Calculated properties

We ran PBEsol on Sc2CuS4 (I4/mmm) and found that its volume is 18.1 Å^3/atom.
When In5BN4P2 (P3m1) ((0001) plane strained biaxially by -2%) is calculated with PBEsol, the volume is 15.9 Å^3/atom.